DFT results

monoclinic HfO2, Sr_Hf-Si_Hf associate by HSE06 (remark: some electrons of Si_Hf–Sr_Hf(-4) may be the host's own) → net magnetic moment of the defect with charge -4 0 μB
4H-SiC (P63mc, no. 186), Si_C-Ge_Si associate by HSE06 (remark: Ge_Si–Si_C(0) can rearrange into a lower defect) → net magnetic moment of the defect with charge 0 0 μB
beta-Si3N4, O_i-B_Si associate by HSE06 (remark: the host may rearrange around B_Si–O_i(-3); B_Si–O_i can rearrange into a lower defect) → net magnetic moment of the defect with charge -3 0 μB
InGaZnO4 (P2/m, no. 10), F_i-Si_Ga associate, ordered arrangement of the alloy atoms by HSE06 (remark: Si_Ga–F_i(+2) can rearrange into a lower defect; Si_Ga–F_i can rearrange into a lower defect; the host may rearrange around Si_Ga–F_i(+2)) → net magnetic moment of the defect with charge +2 2 μB
diamond cubic Si (Fd-3m), Ge on Si's site next to interstitial Fe by HSE06 → net magnetic moment of the defect with charge +1 3 μB, net magnetic moment of the defect with charge 0 2 μB
beta-Ga2O3 (C2/m, no. 12), Mg_Ga-C_O associate by HSE06 (remark: the host may rearrange around C_O–Mg_Ga(+3)) → net magnetic moment of the defect with charge +3 0 μB
monoclinic ZrO2, Sr_Zr-Mg_Zr associate by HSE06 → net magnetic moment of the defect with charge -4 0 μB
ordered Hf0.5Zr0.5O2 (Pc, no. 7), Y_Zr-La_Hf associate, ordered arrangement of the alloy atoms by HSE06 (remark: the host may rearrange around La_Hf–Y_Zr(+1)) → net magnetic moment of the defect with charge +1 1 μB